Computed values

- Ag₂AuMnS₄ (I4̄2m), +1% biaxial strain in (001), no Poisson relaxation: HSE06 density of states within about 0.2 eV of the Fermi level 0.332 states/eV per atom, spin polarisation near the Fermi level 78.32 %, largest spin moment on one atom 3.885 μB
- Ag₃V (Pm3̄m): r²SCAN+rVV10 density of states within about 0.2 eV of the Fermi level 0.514 states/eV per atom, mean Fermi velocity 3.843 10⁵ m/s, spin polarisation near the Fermi level 25.44 %, largest spin moment on one atom 2.985 μB
- ordered Zr₀.₅Ti₀.₅Au₄ (P4/m): PET-OMAD-S (machine-learned potential) shear modulus (Hill average) 44.65 GPa, Young's modulus (Hill average) 122.8 GPa, highest zone-centre vibration of the computed cell 200.7 cm⁻¹, energy of mixing from TiAu4 and ZrAu4 in the I4/m structure 1.504 meV/atom, Poisson's ratio (Hill average) 0.375, longitudinal speed of sound in a polycrystal 3.645 km/s
- Ba2LaZrO6 (C2/m), at 12 GPa: r2SCAN density of states within about 0.2 eV of the Fermi level 0.761 states/eV per atom
- CGeSi (P3̄m1): PBEsol density of states within about 0.2 eV of the Fermi level 0.138 states/eV per atom
- CaAuAl4Ge2 (R-3m): HSE06 (remark: without LO-TO splitting) highest zone-center phonon frequency 316 cm⁻¹
- Al₅As₄B₂Sb₃ (R3m): MACE-MPA-0 (machine-learned potential) elastic constant C44 26.47 GPa, Poisson's ratio (Hill average) 0.328, Vickers hardness (empirical estimate) 4.313 GPa, longitudinal speed of sound in a polycrystal 5.136 km/s, transverse speed of sound in a polycrystal 2.598 km/s, elastic Debye temperature 304.8 K
- C₄NbSi₃ (R3m): HSE06 volume 11 Å³ per atom